Simulation summary

MgZn<sub>3</sub>SeTe<sub>3</sub> in Cm, No. 8 | PET-OMAD-S (machine-learned potential) (remark: without LO-TO splitting) | top optical phonon: 284 cm-1
Zr5RuFe4 in P4/mmm, (110) surface, 8.9 Å film | r2SCAN | net moment: 0.47 μB/atom